DFT results

## an extra C atom in amorphous Ru70Ta30, in one cell, at the highest saddle of the easiest endless path, with nearby atoms Ru 1.92, Ru 2.03, Ta 2.07, Ta 2.17 Å away
r2SCAN results
remark: a learned potential made the glass
ν_imag of C, frozen host, lowest of three modes: 163 1/cm
vibrational wavenumber of C in the frozen host (intermediate of three modes): 552 1/cm
ω_max of the three C vibrational modes in the frozen-host approximation: 721 1/cm